DFT results

When CdSnO3 [R3c] is calculated with PET-OMat-S (machine-learned potential) (remark: without LO-TO splitting), the highest phonon wavenumber at q = 0 (without LO–TO splitting) is 646 cm⁻¹.

When TiNi [P4/nmm] is calculated with r²SCAN (remark: without LO-TO splitting), the highest phonon wavenumber at q = 0 (without LO–TO splitting) is 259 cm⁻¹.

When AlNiMn [No. 129] is calculated with HSE06 (remark: without LO-TO splitting), the highest phonon wavenumber at q = 0 (without LO–TO splitting) is 358 cm⁻¹.

We ran GGA-PBEsol on ZnTiZr [No. 123] (remark: without LO-TO splitting) and found that its highest phonon wavenumber at q = 0 (without LO–TO splitting) is 245 cm⁻¹.

We ran r²SCAN on CsLiSeO4 [F-43m] (remark: without LO-TO splitting) and found that its highest phonon wavenumber at q = 0 (without LO–TO splitting) is 911 cm⁻¹.

When GaVO4 [F-43m] is calculated with HSE06 (remark: without LO-TO splitting), the highest phonon wavenumber at q = 0 (without LO–TO splitting) is 1069 cm⁻¹.

We ran SG4 on HfGaAl2 [P4/mmm] (remark: without LO-TO splitting) and found that its highest phonon wavenumber at q = 0 (without LO–TO splitting) is 314 cm⁻¹.

When InGaBi2 [P-4m2] is calculated with GGA-PBEsol (remark: without LO-TO splitting), the highest phonon wavenumber at q = 0 (without LO–TO splitting) is 173 cm⁻¹.

When NiAs-type ScTe [No. 194] (-1% isotropic strain within the (11-20) plane) is calculated with HSE06 (remark: without LO-TO splitting), the highest phonon wavenumber at q = 0 (without LO–TO splitting) is 222 cm⁻¹.

We ran PET-MAD-S 1.6 (machine-learned potential) on Pb2CdS3 [Immm] (+4.5% biaxial strain in the (001) plane, other dimensions held) (remark: without LO-TO splitting) and found that its highest phonon wavenumber at q = 0 (without LO–TO splitting) is 211 cm⁻¹.

We ran r²SCAN on wurtz-stannite Cu2MgSiSe4 (-1.2% uniaxial strain parallel to [010]) (remark: without LO-TO splitting) and found that its highest phonon wavenumber at q = 0 (without LO–TO splitting) is 419 cm⁻¹.

When NbVAu2 [P4/mmm] is calculated with GGA-PBEsol (remark: without LO-TO splitting), the highest phonon wavenumber at q = 0 (without LO–TO splitting) is 210 cm⁻¹.

When SnAl2ZnN4 [No. 121] is calculated with GGA-PBEsol (remark: without LO-TO splitting), the highest phonon wavenumber at q = 0 (without LO–TO splitting) is 669 cm⁻¹.

When NiFe5 [No. 123] (-1.5% uniaxial strain parallel to [001]) is calculated with GGA-PBEsol (remark: not the ground state; without LO-TO splitting), the highest phonon wavenumber at q = 0 (without LO–TO splitting) is 347 cm⁻¹.

When CaV2PdO8 [P-3] is calculated with r²SCAN (remark: without LO-TO splitting), the highest phonon wavenumber at q = 0 (without LO–TO splitting) is 982 cm⁻¹.

We ran GGA-PBEsol on Be2Na2PAs [No. 187] (remark: without LO-TO splitting) and found that its highest phonon wavenumber at q = 0 (without LO–TO splitting) is 627 cm⁻¹.